First-principles data

Formula, Symmetry, System, experimental value, Functional, Result
La3BiS6, "P2_1/m, monoclinic", -, -, r2SCAN meta-GGA, cell volume per atom 24.9 Å^3/atom
KAg15Ga16Se24S8, P1, (010) surface, -, r2SCAN meta-GGA, surface energy per unit area 0.48 J/m^2
C15 ScAl2, Fd-3m, -, "formation enthalpy = -141.6 kJ/mol, or -0.4892 eV/atom (reaction calorimetry)", r²SCAN+rVV10, heat of formation -0.53 eV/atom
delta-aluminum hydroxide, -, -, -, "derived from HSE06, and from the study of self-trapping (r²SCAN, with the carrier's self-interaction removed)", computed Eg − STH level depth 4.09 eV